Calculated properties

When rhombohedral nickel carbide ((10-10)-plane biaxial strain: +2%) is calculated with hybrid DFT (HSE06), the lowest zone-centre optic mode frequency (negative when imaginary) is 129.2 1/cm.